First-principles data

Task: estimate the evGW0@PBEsol result for HgLi2SiS3Se in Cm.
Answer: computed energy band gap 2.92 eV